Computed values

[PBEsol ΔSCF on r2SCAN+rVV10 geometries] pristine aluminum (111) substrate, C atom (bonded to H, O and 2 C) of intact adsorbed AlMe2(OiPr), adsorbate coverage of 0.91 per nm² (remark: not checked against measurements): core-level C 1s binding-energy shift (relative to C bonded to H, O and 2 C in gaseous AlMe2(OiPr), after adding the adsorbate-free surface's work function) = -1.12 eV
[r2SCAN+rVV10//rev-vdW-DF2] reaction Ir(EtCp)(chd)* → Ir(cyclo[CH2CHCHCHCHCH])(EtCp)* + H* on Ir(211) precovered with 1.6 (EtCp) per nm², 1.82 nm² cell, chd: 1,3-cyclohexadiene (remark: the same calculation in rev-vdW-DF2 missed its lab check on clean surfaces' barriers; an adsorbate's ring lies on the surface, and has nearly left its metal): activation barrier from the adsorbed reactant = 0.35 eV
[RPBE//r2SCAN+rVV10] AlN(101̄0) with every surface Al capped by one NH₂ and every surface N by one H, reaction N-H* + N-Al(NH2)2* → (N)2Al(NH2)* + NH3 (condensation; following N-H* + AlMe3 → N-AlMe2* + CH4 and then N-AlMe2* + NH3 → N-AlMe(NH2)* + CH4 and then N-AlMe(NH2)* + NH3 → N-Al(NH2)2* + CH4; the grafted Al is bonded to one N and one NH2 of the surface), lateral cell size 0.93 nm² (remark: not checked against measurements; may be largely strain): activation barrier = 0.49 eV, reverse barrier (from the adsorbed products) = 0.22 eV
[r2SCAN+rVV10] two-layer WSSe stack with atomic planes S, W, Se, Se, W, S from bottom to top, under interlayer sliding from AbA BcB into AbA CaC stacking, strain: +2% biaxial, stacking order: bottom → top, anions: uppercase (remark: not checked against measurements): lattice constant (fixed at the lone layer's with this strain) = 3.301 Å, magnitude of the electrostatic potential step across a lone WSSe layer on this lattice = 0.696 V, change in the electrostatic potential step (vacuum above minus below) = 85.1 mV, switchable 2D polarization (half the magnitude of the change in the vertical dipole per area) = 0.377 pC/m, interlayer binding energy = 20.67 meV/Å², sliding barrier = 13.89 meV per unit cell
[rev-vdW-DF2] CH₃NH* dissociation into CH₃* and NH* on the Al/Ru-terminated RuAl(110) surface (remark: this method missed its lab check): activation barrier from the adsorbed reactant = 1.32 eV
[r²SCAN] Hf_i in amorphous Ru₅₀Ti₅₀, relaxed from the largest voids, site-averaged (remark: a learned potential made the glass): Bader charge of Hf (at the easiest hop's saddle) = 1.21 e, Bader volume of Hf (at the easiest hop's saddle) = 15.0 Å³, magnetic moment of Hf (at the easiest hop's saddle) = 0 μB, distance from Hf to its nearest atom (at the easiest hop's saddle) = 2.52 Å
[TASK on r2SCAN geometries] BAs (space group F-43m) doped with O to 1.1×10²¹ cm⁻³ (3.12% substitution of As), ordered uncharged dopants of point symmetry mm2, r2SCAN-optimized lattice of the undoped material, spin-orbit effects ignored (remark: not checked against measurements; another form is close in energy, and other methods may prefer it): band velocity relative to the undoped band's (corrected for the array's band folding, conduction band, at the level that one electron per dopant would reach) = 0.89, spectral weight kept by the unfolded band (conduction band, at the level that one electron per dopant would reach) = 73 %, share of the band on O (conduction band, at the level that one electron per dopant would reach) = 0.8 %, share of the band on the replaced atom before doping (conduction band, at the level that one electron per dopant would reach) = 1.8 %
[optB88-vdW//rev-vdW-DF2] chd adsorbed on Rh(111) precovered with 1.9 (Cp) per nm², 1.57 nm² cell, chd: 1,3-cyclohexadiene (remark: the same calculation in rev-vdW-DF2 missed its lab check on clean surfaces): adsorption energy (negative if bound) = -2.10 eV
[HSE06 on r2SCAN geometries] amorphous phase of In-Ga-Zn-O with 2:3:1 cation stoichiometry, Zn atom (bonded to 5 O; 3.35 Å from the defect) at an O vacancy with one H 6.0 Å away (charge -1; as H on metal; the missing O was bonded to 1 In and 2 Ga; the metals nearest to the vacant site are In at 2.0 Å, Zn at 2.3 Å, Ga at 2.5 Å, Ga at 3.0 Å and In at 3.1 Å) (remark: such values missed their lab check; a learned potential made the glass; it may ionize in a larger cell; metals trap two of the electrons, and in HSE06 such forms are almost never as stable as charge +1): quadrupole coupling C_Q of ⁶⁷Zn = -10.8 MHz
[r2SCAN+rVV10//rev-vdW-DF2] Co(EtCp)2 adsorbed on Si-terminated CoSi2(111) precovered with 6.1 Co per nm², lateral cell area: 1.49 nm² (remark: the same calculation in rev-vdW-DF2 missed its lab check on clean surfaces; may include the slab's own magnetism): adsorption energy (negative if bound) = -1.92 eV
[RPBE//rev-vdW-DF2] the reaction cyclo[C(CH3)CH2CH2CH2CH]* → cyclo[C(CH3)CH2CH2CHCH]* + H* on Al-terminated D023-ZrAl3(110) (remark: not checked against measurements): reaction energy (each species adsorbed separately) = 0.04 eV
[r²SCAN] Ta₂C (tantalum hemicarbide) in No. 164, vacancy-assisted K migration, occupying the Ta lattice site, associated with a missing Ta atom (remark: this method missed its lab check): activation energy of diffusion at a fixed vacancy concentration = 2.02 eV
[PW6B95-D3(BJ)//ωB97X-D3(BJ)] entrance-channel complex of the gas-phase CoCl₂ + SiHCl₃ → Co(SiCl₃)Cl + HCl silylation, quartet spin state (remark: not checked against measurements): enthalpy at 298 K relative to the separated reactants = -33.1 kJ/mol
[LAK on r2SCAN geometries] non-crystalline Ga-Zn oxide of metal composition Ga:Zn = 2:1, O atom (bonded to 1 Ga and 2 Zn; to 2 Ga and 2 Zn without the defect; 3.27 Å from the defect) at an O vacancy (charge 0; the missing O was bonded to 3 Ga; nearest metals Ga at 1.3 Å, Ga at 1.8 Å, Ga at 2.9 Å, Zn at 3.4 Å and Ga at 3.5 Å) (remark: such values missed their lab check; a learned potential made the glass; includes a lasting rearrangement of the glass): quadrupole coupling C_Q of ¹⁷O = 4.58 MHz
[HSE06 on r2SCAN+rVV10 geometries] unsupported 6-cation-layer Hf₀.₅Zr₀.₅O₂ (110) slab cleaved from the tetragonal P42/nmc phase, Miller indices referred to a 3.6 × 3.6 × 5.2 Å cell, alternating Hf and Zr planes, 1 HCl adsorbed per 26 Å² cell on each surface (remark: not checked against measurements; the bare film is only metastable; it may have no barrier to the lower form; only metastable): energy change from the bare film (per HCl taken up, negative if favorable) = -1.618 eV
[HSE06 (relaxed in HSE06)] substitutional fluorine impurity (F_O) in an amorphous oxide of Ga and Zn in the atomic ratio 1:1, O site with Ga–O = 1.89 Å and Zn–O = 1.94, 1.97, 2.05 Å before defect formation (remark: a learned potential made the glass; not checked against measurements; one site in one model; includes a lasting rearrangement of the glass): Fermi level, counted upwards from the conduction band minimum, at which the ion takes two electrons and parts into a neutral O vacancy and a distant ion (charge +1) = -0.12 eV